{"formula": "BiVC₂", "sg": "P3m1", "case": "2D form, 2-layer slab", "xc": "PBE+D3(BJ)", "remark": "doubtful", "energy of cleavage [J/m²]": 0.6}